* chalcopyrite AgAlS₂: HSE calculated least direct gap 3.19 eV [observed: band gap = 3.13 eV (chalcopyrite)]
* MgMn2Cr2O8 in Imm2: r2SCAN+U calculated least direct gap 1.43 eV
* ordered BeSe₀.₅S₀.₅ in Pna2₁: HSEsol calculated least direct gap 4.33 eV, density 3.48 g/cm³, energy above competing phases 15 meV/atom
* CdSO₄ in Cmcm: HSE calculated least direct gap 5.54 eV